| Crystal | Space group | Method | Result |
|---|---|---|---|
| Ba2MgIn3Ge4 | P-4m2 | r2SCAN | bulk modulus 48 GPa |
| RaSb2F12 | C2 | r2SCAN+rVV10 | field gradient Vzz (Ra) 7.28 ×10²¹ V/m²; field gradient's asymmetry (Ra) 0.80; field gradient Vzz (Sb) 2.19 ×10²¹ V/m²; field gradient's asymmetry (Sb) 0.78; quadrupole coupling size (Sb) 28.8 MHz; highest NQR line (Sb) 7.90 MHz |
| ZrCoNiAl | F-43m | r2SCAN | interband ε2 (3 eV) 13; interband ε2 (5 eV) 14 |
| ScZrFeGe2 | C2/m | r2SCAN | bulk modulus 120 GPa |
| Hf2Co5AlB2 | P4/mbm | r2SCAN | volume 11.3 Å³/atom |
| Ba2Pt4GaSb3 | P-4m2 | r2SCAN | quadrupole coupling size (Ga) 8.83 MHz; highest NQR line (Ga) 4.41 MHz |
| Pd2AuGa8 | C2/m | r2SCAN | mean Bader charge (Pd) -0.82 e; mean Bader charge (Au) -0.89 e; mean Bader charge (Ga) 0.32 e |
| Mg4Rh7Sb6 | Im-3m | r2SCAN | shear modulus 66.7 GPa; Young's modulus 171 GPa; Poisson ratio 0.28; density 8.36 g/cm³; hydrostatic bulk modulus 130 GPa; universal anisotropy index 0.02 |